First-principles data

Q: What does r²SCAN give for an O atom (bonded to 1 Ga and 3 Zn; to 1 Ga and 2 Zn without the defect; 2.78 Å from the defect) at interstitial H (charge -1; as H on metal; nearest metals Ga at 1.7 Å, Zn at 1.7 Å, Ga at 2.6 Å, Zn at 2.9 Å and Zn at 3.3 Å) in amorphous GaZnO_x (Ga/Zn = 1/2) (remark: not checked against measurements; a learned potential made the glass; usually not the lowest form at this charge; without the cell's charged background, about 0.2 eV higher per unit of positive charge; with the core hole its sign may differ)?
A: The ΔEB(O 1s, initial state) with respect to the pristine-film O average is -0.35 eV and the O 1s BE shift (initial state only, same atom, defective minus pristine) is 0.15 eV.